| Formula | Space group | Case | Functional | Remark | Result |
|---|---|---|---|---|---|
| rhombohedral HfB (hafnium monoboride) | R-3m | spin-orbit: if heavy | the Boltzmann equation for a metal (r2SCAN, scaled by Ziman's formula, with PBEsol's spin-orbit correction) | - | electrical resistivity due to phonon scattering at 77 K in the Ziman approximation, using r2SCAN with any correction for spin-orbit interaction 2.60 μΩ cm |
| rhombohedral Cs4Zn7Sn6Sb10(11-20) surface | R3c | alternative termination | r²SCAN | may be polar | surface energy 0.47 J/m^2 |
| monoclinic Bi2HfO4S | P21/c | - | r2SCAN+rVV10 | or more | largest principal value of the conduction-band effective mass tensor 50 m0; effective hole mass m_h* along the direction of largest mass 50 m0 |
| rhombohedral BiSbO3 | R3c | - | HSE06 | - | theoretical lowest direct bandgap 4.03 eV; density 7.30 g/cm3 |
| NbRuB | Pmma | (301) surface | r²SCAN | - | electron work function 4.25 eV |
| CuSbTeSe | Pnma | temperature: 600, bands: hse06, carriers: holes, doping: 19 | r2SCAN's bands fitted to HSE06's (with spin-orbit coupling) | - | input bandgap (HSE06+SOC) 0.82 eV |
| monoclinic BaSiO3 (barium metasilicate) | C2/c | (10-1)-oriented surface | r²SCAN | - | surface energy 0.58 J/m^2 |
| cubic La3Cu3Bi2Sb2(310) surface | I213 | - | r²SCAN | - | surface energy 0.97 J/m^2 |